DFT results

When the recoil ejection of GeCl from the surface of Si0.5Ge0.5(100)-(2×1), with one Cl on each dimer atom (kick along the outward normal to the group GeCl as a whole, which has 2 Ge-Ge and 1 Ge-Si bonds to the surface and whose Ge lies 2.05 Å below the highest atom, 1.22 nm² cell at 0 K, one trajectory after a recoil of 7.011 eV) is calculated with r2SCAN molecular dynamics, the normal kinetic energy of GeCl at 171.98 fs is 0.77 eV and the normal kinetic energy of GeCl at 215.7 fs is 0.56 eV.